DFT results

Compound & Space group & System & Theory & Remark & Result \\
\hline
hafnium zirconium palladium arsenide (HfZr2Pd4As4) & P1 & neutral Zr_i, 33-atom cell, from the pure elements & GGA-PBEsol & - & formation energy E_f -1.93 eV \\
Tl2Cu2SnSe4 & Fmm2 & neutral Sn-on-Se antisite (site 1 of 2), 36-atom cell, from the pure elements & HSE06 hybrid DFT & doubtful: it includes the strain energy of another functional's geometry & formation energy E_f 2.13 eV \\
Sc-Ir-Au compound Sc4Ir2Au & R-3m & Nb_Sc (11-fold site), 1 in 16 & r2SCAN meta-GGA & - & length of lattice vector a 4.589 Å; c-axis lattice parameter 22.11 Å; mean distance between the dopant and its 11 nearest neighbours 2.974 Å; change in cell volume per atom -0.174 % \\
Mg-Pd-In compound MgPd3In3 & R-3m & neutral Va_In, 28-atom cell & r2SCAN meta-GGA & - & mean radial shift ⟨Δr⟩ of the defect's first neighbours (negative if inward) 0.058 Å; largest host-atom relaxation distance 0.166 Å \\
Mg-La-Rh-Ga compound MgLa2Rh3Ga4 & P-4m2 & - & PET-OMAD-S (machine-learned potential) & - & mean atomic volume 19.0 Å3/atom \\
mercury rhodium fluoride (HgRhF6) & R-3 & neutral Rh_i, 32-atom cell & HSE06 hybrid DFT & - & calculated maximum bandgap in the neighbourhood of the Fermi energy 2.245 eV; calculated energy separation between the highest filled and lowest empty states 0.000 eV; total magnetic moment per cell 1 μB; largest atomic spin magnetic moment 0.214 μB \\
K3VO4 & I-42m & (100) surface, 8.3 Å film & r²SCAN+rVV10 & - & specific surface energy 0.54 J/m2 \\
lithium strontium iron nitride (LiSr2Fe2N3) & C2/c & In_Fe, 1 in 8 & GGA-PBEsol & - & average DOS within approximately ±0.4 eV of the Fermi level 0.370 states/eV per atom; spin polarisation near the Fermi level -4.94 %; total magnetic moment per cell 2.919 μB; largest atomic spin magnetic moment 2.195 μB \\
Ta4NbV3C8 & Pmm2 & neutral C vacancy (site 3 of 6), 32-atom cell & SOGGA & - & average DOS within approximately ±0.4 eV of the Fermi level 0.433 states/eV per atom \\
RbClF & I4/mmm & (001) slab, 9.2 Å film & SevenNet-l3i5 (machine-learned potential) & - & specific surface energy 0.16 J/m2 \\
ZrPtSSe3 & Pm & nanosheet, 3 layers & rVV10 & doubtful & ionization potential (IP) 5.27 eV \\
Ba-Ag-Ga compound BaAg5Ga2 & Immm & (010) slab, 7.5 Å film & WC & - & work function Φ 3.29 eV \\
Ag2SiTe3 & P2_1/c & - & HSE06 hybrid DFT & - & calculated band gap E_g 1.04 eV \\
WTiSi2C4 & P3m1 & (11-20) slab, 6.3 Å film & rev-vdW-DF2 & - & CBM depth below vacuum 4.44 eV \\
lithium indium tungstate & C2/c & Cu_Li, 1 in 4 & HSE06 hybrid DFT & doubtful: it includes the strain energy of another functional's geometry & substitution energy 3.45 eV \\
Nb-Cr-Ga compound Nb6CrGa2 & P31m & Ge_Ga, 1 in 6 & HSE06 hybrid DFT & - & substitution energy -0.82 eV \\
Sc5Al3 & P4/mmm & - & r2SCAN meta-GGA & - & average DOS within approximately ±0.2 eV of the Fermi level 0.821 states/eV per atom \\
AgSnCl3 & R-3 & (0001) surface, 12.0 Å film & r2SCAN meta-GGA & - & CBM depth below vacuum 3.69 eV \\
Ge6Si5C & Cm & - & r2SCAN meta-GGA & - & density ρ 4.142 g/cm^3; ⟨d_NN⟩ 2.257 Å; length of lattice vector a 14.17 Å; b 3.797 Å; c-axis lattice parameter 9.126 Å; interaxial angle β in the conventional cell 106.1 degrees \\
ScFe2CP & Cmcm & neutral Fe_P, 30-atom cell, from the pure elements & DFT-LDA & doubtful: it includes the strain energy of another functional's geometry & formation energy E_f 3.53 eV \\
barium tantalum tin oxide (Ba3TaSn2O9) & P4/mmm & neutral Ta_i, 30-atom cell & mBEEF & - & average DOS within approximately ±0.4 eV of the Fermi level 0.075 states/eV per atom \\
Ba-Zn-Al compound BaZnAl3 & I-4m2 & (100) slab, 8.9 Å film & GGA-PBEsol & - & work function Φ 3.58 eV \\
B2 W0.5Mo0.5 & - & neutral Va_W, 32-atom cell, Mo-rich & HSE06 hybrid DFT & doubtful: it includes the strain energy of another functional's geometry & formation energy E_f 4.15 eV \\
platinum silver telluride (Pt3Ag3Te8) & R-3m & neutral Ag_Te (next to 1 Ag and 3 Pt), 28-atom cell, from the pure elements & r2SCAN meta-GGA & - & formation energy E_f 1.48 eV \\